formula  case  functional  remark  result
Si$_2$H$_6$ on p(2×1)-O/Mo(110), 0.5 ML O in threefold hollows  0.89 intact molecules per nm²  r2SCAN+rVV10  partly dissociated, with a bond stretched by over 18%; some Bader basins are ill defined  net Bader charge on the adsorbate -0.39 e
SiMe2(NMe2)2 adsorbed on bare W(110)  coverage 0.88 per nm², intact  r2SCAN+rVV10  at best metastable, as a reacted form is lower in r2SCAN+rVV10  net Bader charge on the adsorbate -0.10 e; work function change on adsorption -1.89 eV
Mo$_2$N(001) slab (β phase, Mo/N termination) with CH$_2$OH adsorbed  -  rev-vdW-DF2  the program warned about an electronic state  net Bader charge on the adsorbate -0.44 e; work function change on adsorption (one adsorbate per 1.08 nm²) -0.40 eV; highest harmonic wavenumber of the adsorbate 3625 cm-1
CoCp2 adsorbed on Si(100)-(2×1), with one OH and one H on each dimer, and every OH on the same side of the row  0.85 intact molecules per nm²  r2SCAN+rVV10  the gap nearly closes, so it's sensitive to the cell and method  net Bader charge on the adsorbate 0.07 e; vacuum level shift on adsorption -0.39 eV; magnitude of the adsorbate's Hirshfeld spin moment 0.92 μB
AlMe2(OiPr) adsorbed on hydroxylated monoclinic HfO2(-111), with 2.3 terminal OH and 2.3 bridging OH per nm²  0.76 intact molecules per nm²  r2SCAN+rVV10  -  net Bader charge on the adsorbate 0.20 e; vacuum level shift on adsorption -0.04 eV
Al(C$_2$H$_5$)$_3$(ads) on (Al,Sc)-terminated Al$_3$Sc(111) with Cl preadsorbed at 6.9 nm⁻²  A = 1.16 nm²  rev-vdW-DF2  -  net Bader charge on the adsorbate 0.09 e; work function change on adsorption 0.40 eV; highest harmonic wavenumber of the adsorbate 2986 cm-1
H$_2$ adsorbed on the α-cristobalite SiO$_2$ (101) surface with 2.4 OSiMe3 nm⁻² and 2.4 OH nm⁻²  0.61 intact molecules per nm²  r2SCAN+rVV10  one of several forms of this termination  net Bader charge on the adsorbate 0.00 e; vacuum level shift on adsorption 0.00 eV
SiMe2(NMe2)2 adsorbed on hydroxylated α-Al2O3(0001), with 15.3 bridging OH per nm²  coverage 0.73 per nm², intact  r2SCAN+rVV10  -  net Bader charge on the adsorbate 0.04 e; vacuum level shift on adsorption -0.22 eV
atomic O adsorbed on GaN(10-10), with one F on each top Ga and one H on each top N  coverage of 1.01 nm⁻²  r2SCAN+rVV10  a bond of the surface opens  net Bader charge on the adsorbate -0.77 e; vacuum level shift on adsorption 0.32 eV; magnitude of the adsorbate's Hirshfeld spin moment 0.00 μB
O$_3$ on Ru(0001)-(1×1)-H with H in fcc hollow sites  0.99 intact molecules per nm²  r2SCAN+rVV10  at best metastable, as a reacted form is lower in r2SCAN+rVV10; a bond of the surface opens  net Bader charge on the adsorbate -0.94 e; work function change on adsorption 0.44 eV
Al(CH3CH(CH2)CH3)2 adsorbed on Al-terminated θ-CuAl2(001)  -  rev-vdW-DF2  -  net Bader charge on the adsorbate 0.26 e; work function change on adsorption (one adsorbate per 1.46 nm²) 0.13 eV; highest harmonic wavenumber of the adsorbate 2986 cm-1
CH$_3$C(CH)N/Co(0001)  -  rev-vdW-DF2  -  net Bader charge on the adsorbate -0.99 e; work function change on adsorption (one adsorbate per 0.85 nm²) -0.73 eV; highest harmonic wavenumber of the adsorbate 3034 cm-1
AlF$_2$/γ-TiAl(110) (Al-terminated)  -  rev-vdW-DF2  -  net Bader charge on the adsorbate -0.71 e; work function change on adsorption (one adsorbate per 1.37 nm²) 0.45 eV; highest harmonic wavenumber of the adsorbate 779 cm-1
C2 adsorbed on the (110) facet of Al$_3$Ta with Al as the terminating layer  -  rev-vdW-DF2  -  net Bader charge on the adsorbate -2.83 e; work function change on adsorption (one adsorbate per 1.4 nm²) 0.30 eV; highest harmonic wavenumber of the adsorbate 1166 cm-1
atomic N adsorbed on bare anatase TiO2(101)  coverage of 0.86 nm⁻²  r2SCAN+rVV10  -  net Bader charge on the adsorbate -0.13 e; vacuum level shift on adsorption 0.21 eV; magnitude of the adsorbate's Hirshfeld spin moment 0.63 μB
cyclo[CH2CH2CH2CH2CH2CH] adsorbed on Si-terminated C49-TiSi2(021) (axes a < c < b)  -  rev-vdW-DF2  -  net Bader charge on the adsorbate -0.65 e; work function change on adsorption (one adsorbate per 1.36 nm²) -0.46 eV; highest harmonic wavenumber of the adsorbate 2965 cm-1
H2O adsorbed on hydroxylated hexagonal La2O3(0001), with 10.0 OH per nm²  coverage 0.83 per nm², intact  r2SCAN+rVV10  one of several forms of this termination; the surface is metastable, as it has a lower form  net Bader charge on the adsorbate -0.06 e; vacuum level shift on adsorption -0.06 eV
SiH$_3$SiH$_2$ on Si-terminated tetragonal MoSi$_2$(112) at an initial Si adatom coverage of 16.9 × 10¹⁴ cm⁻²  A = 1.24 nm²  rev-vdW-DF2  the surface itself rearranges; the layer rearranges into a lower form than its reference; the layer has a lower arrangement that the search missed  net Bader charge on the adsorbate 0.03 e; work function change on adsorption -0.18 eV; highest harmonic wavenumber of the adsorbate 2153 cm-1
HfCp(NMe2)3 adsorbed on fluorinated β-Ga2O3(010), with 2.9 terminal F and 8.7 bridging F per nm²  0.73 intact molecules per nm²  r2SCAN+rVV10  the surface is metastable, as it has a lower form  net Bader charge on the adsorbate 0.50 e; vacuum level shift on adsorption -1.79 eV
InMe3 adsorbed on bare In0.5Ga0.5As(110)  coverage 0.69 per nm², intact  r2SCAN+rVV10  partly dissociated, with a bond stretched by over 18%; the alloy is an ordered stand-in  net Bader charge on the adsorbate 0.01 e; vacuum level shift on adsorption -0.49 eV
RhI$_2$ adsorbed at the Si-terminated (011) face of MnP-structured RhSi, with axes b < a < c  -  rev-vdW-DF2  -  net Bader charge on the adsorbate -0.92 e; work function change on adsorption (one adsorbate per 1.58 nm²) 0.18 eV; highest harmonic wavenumber of the adsorbate 229 cm-1
CH$_2$C on the (111) surface of rhodium precovered with 6.0 CO species per nm²  A = 1.01 nm²  rev-vdW-DF2  -  net Bader charge on the adsorbate -0.14 e; work function change on adsorption -0.31 eV; highest harmonic wavenumber of the adsorbate 3092 cm-1
Ti(CH3CH(CH3)O)2N adsorbed on N/Ti-terminated TiN(100)  -  rev-vdW-DF2  -  net Bader charge on the adsorbate -0.77 e; work function change on adsorption (one adsorbate per 1.34 nm²) -0.14 eV; highest harmonic wavenumber of the adsorbate 3010 cm-1
MoCl$_2$ adsorbed on the (110) facet of Mo$_5$Si$_3$ with Si as the terminating layer  -  rev-vdW-DF2  -  net Bader charge on the adsorbate -0.77 e; work function change on adsorption (one adsorbate per 1.01 nm²) -0.25 eV; highest harmonic wavenumber of the adsorbate 245 cm-1